Computed values

Q: What does r2SCAN+rVV10 give for a Cl atom (in CH3Cl2Si; bonded to Si, and to Hf of the surface; one of 2 alike) of reacted SiMeCl3 (split into CH3Cl2Si (on Hf and O) and Cl (on Hf)) on clean m-HfO2(-111) (0.76 nm⁻² coverage) (remark: other products may be lower)?
A: The bond length Cl-Si is 2.09 Å, the bond length Cl-Hf (to the surface) is 3.00 Å and the height above the adsorbate-free surface's top heavy atom is 1.7 Å.